DFT results

crystal  space group  theory  surface energy σ [J/m²]
Cs2Cd3S6(110)  C2/c  r²SCAN+rVV10  0.3